First-principles data

In5 Rh6 Ta1 (Cmmm) by r2SCAN → magnetic moment 0.00 μB per atom
Fe1 Pt4 (I4/m) by r2SCAN → calculated band gap 0.00 eV
Ca3GaN3 (P63/m) by r2SCAN → frequency of the lowest-lying optical mode 135 cm^-1, width of the negative-permittivity region between 770 and 1250 cm⁻¹ 0 cm^-1
Ga1 Ge3 Sr3 (C2/m) by r2SCAN → bulk modulus 42 GPa
Ga2 Li1 Mg1 Ni2 (P-3m1) by r2SCAN → calculated density 6.23 g cm⁻³, energy relative to competing phases 33 meV per atom, E_coh per atom 3.38 eV per atom, DOS(EF) 0.29 per eV per atom
Co1 Ge1 Sc2 Si1 (C2/m) by PBEsol → bulk modulus 124 GPa
zinc-blende CdS (F-43m) by AMSET without the carriers' screening of phonons (r2SCAN's bands fitted to HSE06's, with spin-orbit coupling) → relative contribution of polar optical phonons to hole scattering in the pure crystal at 600 K 93 %, ratio of the maximum p-type power factor along the best axis to the worst-axis power factor at the same carrier concentration (AMSET, 600 K) 1.0, maximum p-type power factor along the best axis at 600 K from AMSET 15.3 μW/(cm K²), electrical conductivity σ computed with AMSET for 10¹⁹ cm⁻³ hole doping at 600 K 10 S/cm, AMSET carrier mobility at a p-type doping level of 10¹⁹ cm⁻³ and T = 600 K 6 cm² V⁻¹ s⁻¹
Sc1 Te3 (Cmcm) by rev-vdW-DF2 → ΔHf -0.72 eV per atom
sodalite-type Sr4Al6O12Se by r2SCAN → bulk modulus 88 GPa
CuIn3Sb2Te2 (P-4m2) by r2SCAN → atomic volume 32.8 Å³ per atom
GeIBr (R-3m) by HSE06 → hole density-of-states effective mass (HSE06) 3.61 m₀, HSE06 hole complexity factor 2.1, minimum effective mass of holes over all directions at the HSE06 level 1.38 m₀, HSE06-calculated hole mass mh along the highest-mass direction 3.05 m₀, smallest HSE06-calculated vertical energy distance from the hole band to the next band near the VB edge 0.18 eV, assured valence-band Fermi surface complexity factor Nv*K* from HSE06 2.1
S4 Sc3 (I4/mmm) by r2SCAN → electrical resistivity due to phonon scattering at room temperature in the direction of highest conductivity (r²SCAN plus any spin-orbit coupling correction) 23.85 μΩ cm